DFT results

hexagonal TaCoIr [P63/mmc, No. 194]
functional: DFT (r2SCAN)
ratio of absorption cross-section to particle volume for a small sphere suspended in water at wavelengths of 400 to 700 nm: 7.6 μm²/μm³
ratio of absorption cross-section to particle volume for a small sphere suspended in water at wavelengths of 700 to 1350 nm: 3.1 μm²/μm³

monoclinic YPd3Zn9 [C2/m, No. 12]
functional: DFT (r2SCAN)
volume per atom: 15.6 Å3/atom

HfAuIn [I4/mmm]
functional: DFT (r2SCAN)
Hf-5d N(EF) per eV per Hf atom: 0.31
Au-5d N(EF) per eV per Au atom: 0.039
In-5s N(EF) per eV per In atom: 0.044
In-5p N(EF) per eV per In atom: 0.24

GdOAt [P4/nmm]
functional: r²SCAN+rVV10
Gd 5d PDOS per atom integrated over occupied states: 1.3
DOS-weighted average of E − E_VBM over occupied Gd 5d states: -3.31 eV
Gd 4f PDOS per atom integrated over occupied states: 7.1
DOS-weighted average of E − E_VBM over occupied Gd 4f states: -3.98 eV
O 2p PDOS per atom integrated over occupied states: 4.8
DOS-weighted average of E − E_VBM over occupied O 2p states: -3.37 eV

monoclinic Sr2Cu3Si2 [C2/m, No. 12]
functional: DFT (r2SCAN)
L* (CIELAB colour): 75
a* (CIELAB colour): -2
CIELAB b*: 6
CIELAB chroma: 6

cubic Sr3LaFe4O12 [Im-3m, No. 229]
functional: r²SCAN+U
reflectance at 450 nm: 25 %
reflectance at 550 nm: 18 %
reflectance at 633 nm: 15 %
reflectance at 650 nm: 14 %

rhombohedral NiPd [R-3m, No. 166]
functional: DFT (r2SCAN)
volume per atom: 13.1 Å3/atom

Rb2SiCl5F [I4mm]
functional: r²SCAN+rVV10
E above hull: 12 meV/atom
cohesive energy of the solid: 3.66 eV atom⁻¹
volumetric mass density: 2.93 g/cm3

tetragonal NiPdCuGa [I-4m2, No. 119]
functional: DFT (r2SCAN)
Im ε_inter at ħω = 3 eV: 9.7
Im ε_inter at ħω = 5 eV: 6.2

tetragonal BaRhAsF [P4/nmm, No. 129]
functional: DFT (r2SCAN)
relative change in magnetic moment per unit volumetric strain, (dM/M)/(dV/V): 1.94
inverse volume compressibility: 72.3 GPa

hexagonal Ni3Ir [P63/mmc, No. 194]
functional: DFT (r2SCAN)
Ni-3d N(EF) per eV per Ni atom: 1.33
Ir-5d N(EF) per eV per Ir atom: 0.95

trigonal KCoTc2O8 [P-3, No. 147]
functional: r²SCAN+U
volume per atom: 15.6 Å3/atom

rhombohedral Ga7Se10 [R32, No. 155]
functional: r²SCAN+rVV10
K/G: 1.37
longitudinal acoustic velocity: 3.41 km s⁻¹
speed of sound (transverse waves): 2.08 km s⁻¹
Debye velocity: 2.29 km s⁻¹
T_Debye: 233 K
minimum lattice thermal conductivity κ_min: 0.49 W/m-K

rhombohedral LaCoNi2 [R3m, No. 160]
functional: DFT (r2SCAN)
Im ε_inter at ħω = 3 eV: 14
Im ε_inter at ħω = 5 eV: 6.1

monoclinic Sr3Ca2Si2N6 [C2/c, No. 15]
functional: DFT (r2SCAN)
conduction-band density-of-states effective mass: 0.47 mₑ
electron effective density of states (Nc) at room temperature: 8e+18 cm⁻³
ΔE to next CB: 0.51 eV
hole mass: 1.3 mₑ
valence band DOS mass: 1.8 mₑ
NV (300 K): 6.2e+19 cm⁻³

orthorhombic Mg2Ag4Sn [Immm, No. 71]
functional: DFT (r2SCAN)
density of states at the Fermi energy: 0.31 per eV per atom

orthorhombic Sc5Sb3 [Pnma, No. 62]
functional: DFT (r2SCAN)
elastic tensor component C44: 45.3 GPa
elastic tensor component C55: 42.7 GPa
elastic tensor component C66: 46.8 GPa

orthorhombic BaYAgTe2Se [Cmcm, No. 63]
functional: r²SCAN+rVV10
bulk elastic modulus: 46 GPa

tetragonal Ca2Ni6As5 [I4/mmm, No. 139]
functional: DFT (r2SCAN)
EFG Vzz (Ca): -0.54 ×10²¹ V/m²
asymmetry parameter of the electric field gradient at Ca: 0.00
magnitude of the Ca quadrupole coupling constant: 0.535 MHz
highest-frequency Ca NQR line: 0.115 MHz

monoclinic Sr2ZrIrO6 [P21/c, No. 14]
functional: DFT (r2SCAN)
saturation magnetic polarisation Js: 0.089 T
spin polarization P at the Fermi energy: -100 %

tetragonal Al2TeSe4 [I4/m, No. 87]
functional: r²SCAN+rVV10
elastic tensor component C11: 55.6 GPa
elastic tensor component C12: -3.0 GPa
elastic tensor component C13: 15.0 GPa
elastic tensor component C33: 95.4 GPa
elastic tensor component C44: 23.2 GPa
elastic tensor component C66: 19.9 GPa

cubic Zn13In [Fm-3c, No. 226]
functional: DFT (r2SCAN)
shortest Zn–Zn distance: 2.54 Å
shortest Zn–In bond length: 3.52 Å

rhombohedral NaLi2MnH6 [R3, No. 146]
functional: DFT (r2SCAN)
mn* parallel to the (001) plane: 1.6 mₑ
me*[001]: 6.6 mₑ

La2Zn3Ga5 [P-4m2]
functional: DFT (r2SCAN)
hyperbolic bandwidth: 0.00 eV
average interband ε₂ between 800 and 2500 nm: 47

orthorhombic Sr(AsF6)(BF4) [Pnma, No. 62]
functional: DFT (r2SCAN)
E above hull: 0.0 meV/atom
cohesive energy of the solid: 4.58 eV atom⁻¹
volumetric mass density: 3.40 g/cm3

monoclinic Na2UNp2S6 [C2/m, No. 12]
functional: r²SCAN+rVV10
calculated smallest direct band-gap energy Eg,dir: 0.44 eV
calculated Eg^SOC: 0.18 eV

orthorhombic Ni4Al [Imma, No. 74]
functional: DFT (r2SCAN)
product of resistivity and electron mean free path along the least favourable axis: 17.1 ×10⁻¹⁶ Ω m²
transport spin polarization: 23 %

hexagonal ScNbSnC [P-6m2, No. 187]
functional: DFT (r2SCAN)
spectral position of the reflectivity minimum: 430 nm
R at the reflectance dip: 42 %

monoclinic Ta2VC3 [C2/m, No. 12]
functional: DFT (r2SCAN)
ΔEf: -0.62 eV atom⁻¹

orthorhombic SrV2O(PO4)2 [Pnma, No. 62]
functional: r²SCAN+U
NV (300 K): 1.8e+20 cm⁻³
ΔE to next VB (same spin): 0.00 eV
energy distance to the opposite-spin VBM: 2.22 eV

triclinic KTi2Br8 [P-1, No. 2]
functional: r²SCAN+U+rVV10
ΔE to next VB (same spin): 0.05 eV

triclinic BaGeO3 [P-1, No. 2]
functional: hybrid DFT (HSE06)
calculated bandgap energy: 5.18 eV